| Formula | Space group | System | Theory | Remark | Result |
|---|---|---|---|---|---|
| rutile SnO2 with 3.1 substitutions per nm² (2 Br for one O) on its originally clean (110) facet | - | lateral cell area of 1.29 nm² | r²SCAN+rVV10 | from a provisional projection; sensitive to the slab's thickness | mean Br-Sn ICOHP (added Br bonded to 1 Sn) -5.01 eV; mean Br-Sn bond order ICOBI (added Br bonded to 1 Sn) 0.76 |
| HfSiO4 | I4_1/amd | pair made of a P-for-Si substitution and an Y-for-Hf substitution, charge +1, spin 1/2, about Cs symmetry, nucleus: O with 1 Si at 1.60 Å and 2 Hf at 2.13 to 2.29 Å, 2.67 Å from the atom with the most spin, mean of 2 alike | DD-PBE0 on HSE06 geometries | - | isotropic ¹⁷O hyperfine coupling a -3.02 MHz; axial ¹⁷O hyperfine coupling b (A∥ = a + 2b) -9.33 MHz; net spin on the atom (in its Voronoi cell) 0.051 electrons |
| ferroelectric o-phase (Pca21) Hf0.5Zr0.5O2 (001) layer between two grounded O-terminated RuO2 (100) contacts | - | 8 cation planes thick, ordered alloy, rutile RuO2 strained to fit the film, abrupt single-domain model, polarization counted from cubic fluorite, with 1 O removed for each outermost cation at its top interface, polarized away from the top interface, at the interface that the polarization points away from | r²SCAN+rVV10 | not checked against measurements; an electrode reconstructed; the film reconstructed here | areal density of contacts from the film's Zr to the electrode's Ru 6.3 per nm²; shortest length of contacts from the film's Zr to the electrode's Ru 2.82 Å; mean length of contacts from the film's Zr to the electrode's Ru 3.25 Å |
| reaction Co(EtCp)2(g) + 5 CH3OH(g) → Co(s) + 7 C2H4(g) + 5 HCHO(g) | - | - | r²SCAN+rVV10//rev-vdW-DF2 | this method missed its lab check, putting depositions too far uphill | electronic reaction energy 8.66 eV; reaction free energy with each gas at 1 bar (200 °C) 3.22 eV; reaction free energy with each gas at 1 bar (300 °C) 2.27 eV; reaction free energy with each gas at 1 bar (400 °C) 1.32 eV |
| β-ZrF4(100) with one additional formula unit of ZrF4 | - | reaction Zr* + 4 F* + 3 Hdmae(g) → ZrF(dmae)3(g) + 3 HF(g) (dmae = 2-dimethylaminoethoxide) at the added Zr atom (originally bonded to 6 F), lateral cell area of 1.54 nm² | RPBE//r²SCAN+rVV10 | r2SCAN+rVV10 missed its lab check on which materials etch | overall reaction energy per atom removed 1.59 eV |
| gaseous S(O)H2 | - | name: dihydridooxosulfur | binary-encounter-Bethe (BEB) theory on G0W0 levels//ωB97X-D3(BJ) | not checked against measurements | electron-impact ionization rate coefficient (Maxwellian electrons, kT = 2 eV) 1.2e-16 m³/s; electron-impact ionization rate coefficient (Maxwellian electrons, kT = 3 eV) 1e-15 m³/s; electron-impact ionization rate coefficient (Maxwellian electrons, kT = 5 eV) 6.9e-15 m³/s; electron-impact ionization rate coefficient (Maxwellian electrons, kT = 10 eV) 3.8e-14 m³/s |
| zinc-blende GaAs | F-43m | interstitial Pt, charge +1, spin 1/2, about C1 symmetry, nucleus: As with 4 Ga at 2.41 to 2.47 Å, 3.93 Å from the atom with the most spin | DD-PBE0 on HSE06 geometries | - | quadrupole coupling eQVzz/h of ⁷⁵As 26.6 MHz; net spin on the atom (in its Voronoi cell) 0.029 electrons |
| aqueous cleavage of the B-O bond of [BF3-OH]⁻ by HF with H3O⁺ | - | direct reaction with 1 M pre-associated etchant without forming an adduct, 3 extra explicit solvent waters | ωB97M-V/SMD//B3LYP-D4 | this method missed its lab check | log10 of the Eyring rate per bond in s⁻¹ (25 °C, 1 mol/L of preassociated etchant) -1.4 |
| Si3N4 on the polar faces of GaN | - | N atom (bonded to 4 Ga at 1.87 to 2.02 Å; 3.2 Å from the defect's centre; 5.9 Å into the GaN from the interface at the N face (000-1) of GaN) at an N vacancy (charge +3; 6.0 Å into the GaN from the interface at the N face (000-1) of GaN) in a stack | HSE06 ΔSCF | atoms' shifts narrowly missed their lab check; one small model of the interface | core-level N 1s binding-energy shift (relative to the same atom without the defect) 1.34 eV |
| wurtzite GaN | P6_3mc | pair made of a Cd-for-Ga substitution and an In-for-Ga substitution, charge +1, spin 1, about C1 symmetry, nucleus: Cd with 4 N at 2.11 to 2.20 Å, part of the defect, 2.19 Å from the atom with the most spin | PBEsol on HSE06 geometries | - | net spin on the atom (in its Voronoi cell) 0.065 electrons |
| monoclinic HfO2 | P2_1/c | pair made of a La-for-Hf substitution and a Zr-for-Hf substitution, overall spin moment 1 μB when the defect charge is 0, 0 μB when it is -1 | DFT-HSE06 | such values missed their lab check | effective phonon energy (charge 0, along the 0/-1 configuration coordinate) 26 meV; relaxation energy (charge -1, from the geometry of charge 0) 1.55 eV; Huang Rhys factor (charge -1, from the geometry of charge 0) 48; effective phonon energy (charge -1, along the 0/-1 configuration coordinate) 28 meV; emission width at 0 K (electron capture at charge 0) 0.61 eV |
| 4H-SiC | P63mc | Ge on Si's site next to a vacancy of C, in its lowest form at each charge | DFT-HSE06 | not checked against measurements | change in formation energy at a hydrostatic volume change of -1.5% (charge +1, Fermi level at the valence band top) 18 meV; change in formation energy at a hydrostatic volume change of +1.5% (charge +1, Fermi level at the valence band top) -28 meV; change in formation energy at +2% biaxial strain in the (001) plane (charge +1, Fermi level at the valence band top) -25 meV; change in formation energy at -1% strain under uniaxial stress along [100] in the most favourable orientation (charge +1, Fermi level at the valence band top) 21 meV; change in formation energy at +1% strain under uniaxial stress along [100] in the most favourable orientation (charge +1, Fermi level at the valence band top) 1 meV |